DFT results

Compound  Case  Method  Remark  Result
polar orthorhombic (Pca21) ZrO2 with Si on 6.25% of the cation sites  (001) film at -1% biaxial strain, one quasi-random Zr30Si2O64 cell, single domain, axis 1 the long one and 3 along the polarization as counted from fluorite  LDA  not checked against measurements  elastic constant C11 359 GPa; elastic constant C22 377 GPa; elastic constant C33 395 GPa; elastic constant C23 137 GPa; elastic constant C13 128 GPa; elastic constant C12 151 GPa
gaseous Mo(CO)2(PH3)  name: dicarbonyl(phosphine)molybdenum  ωB97X-D3(BJ)  -  centre-to-ligand Mo–C distance 1.888 Å; d(Mo–P) 2.295 Å; θ(C–Mo–C) 86 °; ∠C–Mo–P 86 °
Si(110), with one H on each top Si atom, after replacing 7.2 H per nm² by Cl  removal of one surface atom as SiCl(g), 1.25 nm² cell  HSE06//r²SCAN+rVV10  not checked against measurements; an upper bound  E_rem, lowest value among the sites found, any ligands sourced from the surface 4.91 eV
gas-phase dissociation PhSH → C6H5S (SMILES [S]c1ccccc1) + H  parent molecule: benzenethiol  ωB97M-V//ωB97X-D3(BJ)  not checked against measurements  BDE(0 K) 3.38 eV